DFT results

compound  space group  case  method  remark  result
α-cristobalite SiO2(101), θ(F) = 4.9 nm⁻²  -  ligand transfer F* + BCl3 → Cl* + BFCl2, which hands Cl to a top Si atom (originally bonded to 3 O and 1 F), surface unit cell of 1.63 nm²  transition-state theory on r2SCAN+rVV10  this method missed its lab check on barriers  log10 of the rate per vacant site in s⁻¹ for barrier crossing from the gas phase, 1 Torr and 150 °C -12.8; log10 of the rate per vacant site in s⁻¹ for barrier crossing from the gas phase, 1 Torr and 250 °C -10.2; log10 of the rate per vacant site in s⁻¹ for barrier crossing from the gas phase, 1 Torr and 350 °C -8.4; base-10 logarithm of the forward rate constant in s⁻¹ at 150 °C, with the adsorbed state as the initial state -5.6; base-10 logarithm of the forward rate constant in s⁻¹ at 250 °C, with the adsorbed state as the initial state -2.4; base-10 logarithm of the forward rate constant in s⁻¹ at 350 °C, with the adsorbed state as the initial state -0.2
Pca21-phase Hf0.5Zr0.5O2 with germanium on 3.12% of its cation sites and charge-uncompensated vacancies on 3.12% of its O sites  -  fully relaxed (zero stress), one Zr16Hf15GeO62 SQS realization, single ferroelectric domain, Voigt axes 1 ∥ long lattice vector and 3 ∥ P counted from fluorite  r2SCAN+rVV10  not checked against measurements  stiffness coefficient C11 361 GPa; stiffness coefficient C22 364 GPa; stiffness coefficient C33 352 GPa; stiffness coefficient C23 120 GPa; stiffness coefficient C13 108 GPa; stiffness coefficient C12 141 GPa
ionizing electron–AlH2(AsH3) collision producing AlH2 + AsH3⁺ + 2e in the gas phase  -  -  PBE0-D3(BJ)//ωB97X-D3(BJ)  not checked against measurements  0 K thermochemical limit for the reaction 10.22 eV
the gas-phase reaction MoF5(OH) → MoF5 + OH  -  -  a collision-limit estimate on r2SCAN-D4//PBE0-D3(BJ)  not checked against measurements  log10 of an upper bound on the high-pressure rate constant in s⁻¹ at 200 °C -16.0; log10 of an upper bound on the high-pressure rate constant in s⁻¹ at 300 °C -10.1; log10 of an upper bound on the high-pressure rate constant in s⁻¹ at 400 °C -5.9
amorphous InGaZnO4 with 6.9 OH per nm²  -  reaction O-AlMe2* + H2O → O-AlMe(OH)* + CH4 (co-reactant's ligand exchange; following O-H* + AlMe3 → O-AlMe2* + CH4; the grafted Al is bonded to one O and one OH of the surface), 1.16 nm² cell  RPBE//r2SCAN+rVV10  r2SCAN+rVV10 missed its lab check on barriers; one patch of a glass that a learned potential made; other bonds change too; the barrier may be largely the molecule's release from another site  forward reaction barrier from the adsorbed state 1.12 eV; ΔE‡ measured from the infinitely separated reactants 0.85 eV; reverse activation energy from the adsorbed products 1.05 eV
uncovered Ru(0001) vs. AlN(0001) with fractional coverages of 0.75 for NH2 and 0.25 for NH3 on the outermost Al sites  -  initial uptake of bis(ethylcyclopentadienyl)ruthenium after the inhibitor butanal (100 Pa; a full layer wherever it stays), precursor pressure of 10 Pa  transition-state theory on rev-vdW-DF2//r2SCAN+rVV10 (no better than guessing on published processes)  this method missed its lab check on sticking probabilities; first steps on ideal surfaces, not a film's selectivity; this approach missed its lab check on selectivity; uptake on AlN is rough; uptake on Ru(0001) is rough  decadic logarithm of the uptake rate ratio r(Ru(0001))/r(AlN) at 150 °C 22.8; decadic logarithm of the uptake rate ratio r(Ru(0001))/r(AlN) at 250 °C 18.2; decadic logarithm of the uptake rate ratio r(Ru(0001))/r(AlN) at 350 °C 15.1
bare Mo(110)  -  reaction MoCp2H2 → MoH(C5H5)2* + H* (MoCp2H2 = bis(cyclopentadienyl)dihydridomolybdenum) at a full inhibitor layer of aniline (bound by aniline → C6H6N* + ½ H2; 2.6 per nm²), less one molecule per cell,, 1.54 nm² cell  r2SCAN+rVV10  -  partial charge of the reacting H atom at the transition state from Bader analysis -0.43 e
Al(N(CH3)2) adsorbed on Al-terminated Al3Ta(110)  -  -  RPBE//rev-vdW-DF2  the same calculation in rev-vdW-DF2 missed its lab check  formation energy (reference phases: Al(s), CH4(g), NH3(g), H2(g)) 2.28 eV
amorphous HfO2 with 6.7 OH/nm²  -  reaction O-H* + MoO2Cl2 → O-MoOCl2(OH)*, 1.19 nm² surface unit cell  r2SCAN+rVV10  not checked against measurements; one patch of a glass that a learned potential made  E(adsorbed products) − E(separated reactants) -1.62 eV
gas-phase dissociative ionization e⁻ + InMe2(NCO) → InMe(NCO) + CH3⁺ + 2 e⁻  -  -  B2GP-PLYP-D3(BJ)//ωB97X-D3(BJ)  not checked against measurements  0 K thermochemical limit for the reaction 12.38 eV
gaseous NiCl2(cod)  -  cod: 1,5-cyclooctadiene  PBE0-D3(BJ)  a ground state's spin is unsure  R(Ni-Cl), central atom-ligand 2.181 Å; min. d(Ni-C) (central atom–ligand) 2.311 Å; d_max(Ni-C), center to ligand 2.366 Å; q(Ni) of the central atom, IAO 1.22 e; Q_Bader of the central Ni 1.04 e
gas-phase reaction Sc(OiPr)3 + H2O → Sc(OH)(OiPr)2 + iPrOH  -  -  ωB97M(2)//PBE0-D3(BJ)  not checked against measurements  heat of reaction at 298 K (ΔH, negative if exothermic) 10.1 kJ mol⁻¹
cubic HfN  No. 225  Na diffusing by the vacancy mechanism, on the Hf sublattice, in a pair with one Hf vacancy  RPBE on r2SCAN geometries  not checked against measurements; activation energies built on it missed their lab check  Em (3D) 3.91 eV; E_saddle,max (solute hops) − E_min (solute–vacancy pair) 2.33 eV
*BBB → *B2 + *B on t-MoSi2(112) (tetragonal phase, Si-terminated)  -  -  harmonic transition-state theory on RPBE//rev-vdW-DF2  the surface itself rearranges; an adsorbed atom has sunk below the surface; the saddle has no imaginary mode on a rigid slab; the barrier may be too low, as DFT didn't follow the whole path  log10(k_rev/s⁻¹) at 300 °C, per site at unit coverages 6.4
electron-attachment-induced fragmentation of vapor-phase RhOF2 into RhOF⁻ and neutral F  -  -  ωB97M-V//ωB97X-D3(BJ)  not checked against measurements  0 K thermochemical limit for the reaction 0.48 eV
Sn substituting for Ru in amorphous Ru50Ta50  -  avg. over sites  RPBE on r2SCAN geometries  the same calculation in r2SCAN missed its lab check; a learned potential made the glass; only 1 site gave a value; sites were chosen for an easy hop of the host's atom  Ea(vacancy hop) − Ea(Ru self-hop), from barrier difference minus vacancy binding -0.73 eV